DFT results

According to r²SCAN, Au8GaGe2 in P2/m has a spectral width of the hyperbolic regime of 0.00 eV and a mean imaginary part of the interband dielectric function from 800 to 2500 nm of 54. According to r²SCAN, monoclinic Cu5Te2S2 in C2/m has a spectral width of the hyperbolic regime of 0.29 eV and a mean imaginary part of the interband dielectric function from 800 to 2500 nm of 13. At the r²SCAN level, Sr3Ga4Al2 in P-6m2 shows a spectral width of the hyperbolic regime of 0.00 eV and a mean imaginary part of the interband dielectric function from 800 to 2500 nm of 17. According to r²SCAN, Sr3Pt2Ga4 in C2/m has a spectral width of the hyperbolic regime of 0.00 eV and a mean imaginary part of the interband dielectric function from 800 to 2500 nm of 29. According to r²SCAN, AgGa7Al3 in P3m1 has a spectral width of the hyperbolic regime of 0.00 eV and a mean imaginary part of the interband dielectric function from 800 to 2500 nm of 116. According to r²SCAN, orthorhombic Ca6Au5P in Cmmm has a spectral width of the hyperbolic regime of 0.00 eV and a mean imaginary part of the interband dielectric function from 800 to 2500 nm of 26. At the r²SCAN level, orthorhombic CeIrSi2 in Cmcm shows a spectral width of the hyperbolic regime of 0.00 eV and a mean imaginary part of the interband dielectric function from 800 to 2500 nm of 42. According to r²SCAN, Ni9Sn2Te in P4/mmm has a spectral width of the hyperbolic regime of 0.00 eV and a mean imaginary part of the interband dielectric function from 800 to 2500 nm of 50. According to r²SCAN, Ca2LaCu4Ga2 in C2/m has a spectral width of the hyperbolic regime of 0.00 eV and a mean imaginary part of the interband dielectric function from 800 to 2500 nm of 40. At the r²SCAN level, rhombohedral Y2Cu5Zn12 in R-3m shows a spectral width of the hyperbolic regime of 0.00 eV and a mean imaginary part of the interband dielectric function from 800 to 2500 nm of 62. At the r²SCAN level, monoclinic Y2Cu2Al3 in C2/m shows a spectral width of the hyperbolic regime of 0.00 eV and a mean imaginary part of the interband dielectric function from 800 to 2500 nm of 40. According to r²SCAN, monoclinic LaRhZn11 in C2/m has a spectral width of the hyperbolic regime of 0.00 eV and a mean imaginary part of the interband dielectric function from 800 to 2500 nm of 58. At the r²SCAN level, tetragonal CaLa2Cu3 in P4/mmm shows a spectral width of the hyperbolic regime of 0.00 eV and a mean imaginary part of the interband dielectric function from 800 to 2500 nm of 30. According to r²SCAN, monoclinic AgGa4Sn in C2/m has a spectral width of the hyperbolic regime of 0.00 eV and a mean imaginary part of the interband dielectric function from 800 to 2500 nm of 78. At the r²SCAN level, orthorhombic Ba3Pd4Sn4 in Immm shows a spectral width of the hyperbolic regime of 0.00 eV and a mean imaginary part of the interband dielectric function from 800 to 2500 nm of 35. At the r²SCAN level, tetragonal YRhPdGe2 in P4/nmm shows a spectral width of the hyperbolic regime of 0.00 eV and a mean imaginary part of the interband dielectric function from 800 to 2500 nm of 33.